Ti5Si3 (space group P63/mcm), H trapped at a vacancy of Ti, the lowest of the inequivalent Ti sites, H next to 5 Ti; r2SCAN meta-GGA; lowest of the three local vibrational mode energies of H (host atoms fixed): 77 meV; second-lowest of the three local vibrational mode energies of H (host atoms fixed): 86 meV; highest vibrational mode energy ħω of H (host atoms fixed): 126 meV
Ta$_5$N$_6$ (space group P6$_3$/mcm, hexagonal), H interstitial, preferred site, H with 1 neighboring N, host N displaced from regular lattice positions; r2SCAN meta-GGA (remark: the real crystal is probably full of vacancies, unlike this ideal one); lowest of the three local vibrational mode energies of H (host atoms fixed): 135 meV; second-lowest of the three local vibrational mode energies of H (host atoms fixed): 137 meV; highest vibrational mode energy ħω of H (host atoms fixed): 405 meV